According to r²SCAN+rVV10 with HSE06 band edges, a tetragonal Pd4S(100) contact to M'-GdTaO4(001) (remark: this method failed a lab check: a barrier's change between two metals on one substrate; 4f levels left out) has a Schottky barrier Φn of 1.88 eV and a Schottky barrier Φp of 3.73 eV.
At the r²SCAN with HSE06 band edges level, TaCr2 on a ZnO(0001) substrate (remark: this method failed its lab check) shows a Schottky barrier Φn of -0.06 eV and a Schottky barrier Φp of 2.56 eV.
According to r²SCAN+rVV10 with HSE06 band edges, a hexagonal Co(0001) contact to trigonal La2O3(0001) (remark: this method failed a lab check: a barrier's change between two metals on one substrate) has a Schottky barrier Φn of 1.83 eV and a Schottky barrier Φp of 3.44 eV.
At the r²SCAN+rVV10 with HSE06 band edges level, Ni(111) bonded to anatase-structured TiO2(101) shows a Schottky barrier Φn of 0.20 eV. Measurements on Ni on TiO2 (rutile) find a Schottky barrier for electrons of 1.1 eV (film, 298 K, effective barrier, thermally grown oxide on Ti, current-voltage).
According to r²SCAN+rVV10 with HSE06 band edges, P63/mmc Cr2AlC(0001) on F-43m NdPdBi(110) (remark: this method failed a lab check: a barrier's change between two metals on one substrate; 4f levels left out) has a Schottky barrier Φn of 0.29 eV and a Schottky barrier Φp of -0.08 eV.
At the r²SCAN+rVV10 with HSE06 band edges level, Nb(110) on SrF2(111) (fluorite structure) shows a Schottky barrier Φn of 2.50 eV.
According to r²SCAN with HSE06 band edges, RuO2 on an AlP(001) substrate (remark: this method failed a lab check: a barrier's change between two contacts on one III–V crystal; this method failed a lab check: a barrier's change between two nitrides or other such compounds on Si or Ge) has a Schottky barrier Φn of 1.17 eV and a Schottky barrier Φp of 1.09 eV.
According to r²SCAN with HSE06 band edges, Ni3Ge on a β-Ga2O3(001) substrate (remark: this method failed its lab check) has a Schottky barrier Φn of 0.98 eV and a Schottky barrier Φp of 3.21 eV.
According to r²SCAN with hybrid band edges, the GaN/a-Zr0.8La0.2O1.63N0.18 interface (remark: a learned potential made the glass; this method failed a lab check: barrier for electrons) has a conduction band offset of Zr0.8La0.2O1.63N0.18 with respect to GaN of 1.146 eV.
According to r²SCAN+rVV10 with HSE06 band edges, P6/mmm NdGa2(10-11) on Immm Sr2PdO3(001) (remark: this method failed a lab check: a barrier's change between two metals on one substrate; 4f levels left out) has a Schottky barrier Φn of 0.44 eV and a Schottky barrier Φp of 1.59 eV.
According to r²SCAN+rVV10 with HSE06 band edges, P6/mmm LaCu2(0001) on Pca21 HfO2(100) (remark: this method failed a lab check: a barrier's change between two metals on one substrate) has a Schottky barrier Φn of 1.11 eV and a Schottky barrier Φp of 4.93 eV.
At the r²SCAN with hybrid band edges level, the GaN/a-Al2Zr2O7 interface (remark: a learned potential made the glass; this method failed a lab check: barrier for electrons) shows a conduction band offset of Al2Zr2O7 with respect to GaN of 1.884 eV.